According to r²SCAN, Zr6FeSe2 (P-62m) has a ⟨V_Bader⟩(Zr) of 17.7 Å^3, a ⟨V_Bader⟩(Fe) of 20.7 Å^3 and a ⟨V_Bader⟩(Se) of 24.1 Å^3.